Cr2ZrTe4 (space group P21/m), temperature: 800
functional: self-consistent phonons (a learned potential corrected by r2SCAN+rVV10, on DFT's structure as the potential relaxed it when warm)
minimum T with no imaginary phonon modes (SCPH + r²SCAN-corrected MLIP): 0.0 K
SCPH anharmonicity σ at T = 800 K excluding zero-point fluctuations (interatomic potential corrected to the r2SCAN level): 0.36